First-principles data

Within HISS, Au4Cu3 (space group I4/mmm) (remark: doubtful: it relaxed to a cell whose proportions differ from the given one's by over 8%) is found to have a density of states within about 0.2 eV of the Fermi energy of 0.210 states/eV per atom.
Within AM05, orthorhombic Ge6TaZr2 (space group C222) is found to have a density of states within about 0.2 eV of the Fermi energy of 0.311 states/eV per atom.
tetragonal AgHfZr2 (space group P4/mmm) (biaxially strained by +2% in the (110) plane) was studied in hybrid DFT (HSE06), where its density of states within about 0.2 eV of the Fermi energy equals 0.578 states/eV per atom and its mean Fermi velocity ⟨vF⟩ equals 3.211 10⁵ m/s.
Within DFT (PBEsol), tetragonal C4CrTa4 (space group I4/m) (constrained to the Ta4NbC4 lattice) is found to have a density of states within about 0.2 eV of the Fermi energy of 0.362 states/eV per atom, a spin polarization near the Fermi level of -21.88 % and a largest on-site spin moment of 0.458 μ_B.
CoN (space group P63mc) was studied in rSCAN, where its density of states within about 0.2 eV of the Fermi energy equals 0.626 states/eV per atom and its mean Fermi velocity ⟨vF⟩ equals 4.570 10⁵ m/s.
orthorhombic Re3TaTi (space group Fmm2) (biaxially strained by -3.6% in the (001) plane) was studied in DFT (r2SCAN), where its density of states within about 0.2 eV of the Fermi energy equals 0.541 states/eV per atom, its strain energy per atom equals 65.63 meV atom⁻¹ and its half-trace of the in-plane stress tensor (compression negative) equals -20.11 GPa.
Within hybrid DFT (HSE06), rhombohedral Cd2Ga3Zn3 (space group R32) (remark: doubtful) is found to have a density of states within about 0.2 eV of the Fermi energy of 0.257 states/eV per atom.
tetragonal HfIr3Y2 (space group P4/mmm) was studied in hybrid DFT (HSE06), where its density of states within about 0.2 eV of the Fermi energy equals 0.276 states/eV per atom.
tetragonal Cr4TaW4 (space group I4/mmm) (biaxially strained by -1% in the (001) plane) was studied in DFT (r2SCAN), where its density of states within about 0.2 eV of the Fermi energy equals 0.486 states/eV per atom, its strain energy per atom equals 4.581 meV atom⁻¹ and its half-trace of the in-plane stress tensor (compression negative) equals -5.311 GPa.
Within HSE03+SOC, rhombohedral Au2CuSn4 (space group R-3m) (constrained to the Au2AgSn4 lattice) is found to have a density of states within about 0.2 eV of the Fermi energy of 0.384 states/eV per atom.
Within LAK, CsCl-type rhodium aluminide (biaxially strained by +1.5% in the (001) plane) is found to have a density of states within about 0.2 eV of the Fermi energy of 0.310 states/eV per atom, a mean Fermi velocity ⟨vF⟩ of 5.117 10⁵ m/s, a strain energy per atom of 7.031 meV atom⁻¹ and a half-trace of the in-plane stress tensor (compression negative) of 5.425 GPa.
Within DFT (r2SCAN), tetragonal Cu8V (space group I4/mmm) (uniaxial strain ∥ [001]: +4.5%) (remark: not the ground state) is found to have a density of states within about 0.2 eV of the Fermi energy of 0.399 states/eV per atom, a spin polarization near the Fermi level of 21.82 %, a largest on-site spin moment of 2.091 μ_B, a strain energy per atom of 7.103 meV atom⁻¹ and an axial stress under uniaxial loading (tensile positive) of 4.667 GPa.